{"compound": "cluster of 2 cobalt atoms on an octahedrally coordinated (1T) SnS2 monolayer", "system": "most stable structure found, including reactions with the surface", "method": "rev-vdW-DF2", "remark": "the same calculation in r2SCAN+rVV10 missed its lab check; it reacts with the surface, and a lower structure may well be missing", "binding energy per atom against isolated adatoms (positive if bound) [eV]": 0.30, "energy per atom relative to the bulk metal [eV]": 0.36, "binding energy per atom against free atoms (positive if bound) [eV]": 4.81}
{"compound": "pristine Mo(110)", "system": "C atom (bonded to 3 F and C; C-F 1.33 to 1.38 Å, C-C 1.50 Å) of intact adsorbed hexafluoroacetylacetone (enol), coverage 0.89 × 10¹⁴ cm⁻²", "method": "r2SCAN on r2SCAN+rVV10 geometries", "Bader charge of C (ground state) [e]": 1.79, "Bader charge of C (with the core hole, counting its charge) [e]": 0.75, "adsorbate's gain of Bader electrons with the core hole (which overstates the charge transfer)": 0.67}
{"compound": "SiH2I2* → SiHI2* + H* on the Si-terminated tetragonal MoSi2(112) surface", "method": "harmonic transition-state theory on r2SCAN+rVV10//rev-vdW-DF2", "remark": "the same calculation in rev-vdW-DF2 missed its lab check on barriers", "log10 of the forward rate constant in s⁻¹ (200 °C)": 10.0, "log10 of the forward rate constant in s⁻¹ (300 °C)": 10.4, "log10 of the forward rate constant in s⁻¹ (400 °C)": 10.7, "log10 of the backward rate constant in s⁻¹ (300 °C, per site at unit coverages)": -1.3, "log10 of the reaction probability per collision from the gas (300 °C)": -1.1}
{"compound": "Co", "space_group": "P6_3/mmc, #194", "system": "N_i defect, FM, p_NH3 = p_H2 = 1 bar, compound phases excluded", "method": "RPBE", "remark": "this method missed its lab check on heats of solution", "log10 of the solubility in N atoms per host atom (100 °C)": -17.6, "log10 of the solubility in N atoms per host atom (400 °C)": -9.2, "log10 of the solubility in N atoms per host atom (800 °C)": -5.1}
{"compound": "amorphous Ga-Zn mixed oxide with a molar Ga-to-Zn ratio of 1:1", "system": "Ga atom (bonded to 4 O at 1.81 to 1.90 Å), quenched, defect-free, sample ID 2", "method": "LAK on r2SCAN geometries", "remark": "such values missed their lab check; a learned potential made the glass", "quadrupole coupling C_Q of ⁷¹Ga [MHz]": 24.5}
{"compound": "the bcc Mo(110) / W-terminated W5Si3-type W5Si3(110) junction", "system": "listed from the bottom up, matched at 18:4 surface cells, strained by up to 2.3%, each crystal's close-packed rows turned from the last one's by 7°", "method": "PBEsol + Landauer transport", "remark": "the same calculation in r2SCAN missed its lab check on sharp joins of pure metals; an idealized interface; may not be converged", "specific resistance [fΩ m²]": 2.60, "mean electron reflection probability (incident from the lower Mo) [%]": 78.9, "mean electron reflection probability (incident from the upper W5Si3) [%]": 50.3, "Landauer conductance per area [×10¹⁵ S/m²]": 0.2481}
{"compound": "a-MoO3 surface (4.1 OH nm⁻²) representing the native oxide of molybdenum", "system": "reaction [C2H5O]* + Hf(NMe2)4 → NMe2* + [C2H5O]Hf(NMe2)3 (Hf(NMe2)4 = tetrakis(dimethylamido)hafnium) at a full inhibitor layer of ethanol (bound by EtOH + OH* → C2H5O* + H2O; 3.4 per nm²), lateral cell area: 1.46 nm²", "method": "HSE06-D3(BJ)//r2SCAN+rVV10", "remark": "not checked against measurements; from a constrained structure, not a true saddle; one patch of a glass that a learned potential made", "transition-state energy (relative to the separated reactants) [eV]": -1.35, "activation barrier (from the adsorbed state) [eV]": 0.36}
{"compound": "gaseous SiF2(SH)", "system": "name: difluoro(sulfanyl)silicon", "method": "ωB97M-V without VV10//ωB97X-D3(BJ)", "remark": "not checked against measurements", "mean static electronic polarizability [Å³]": 7.42}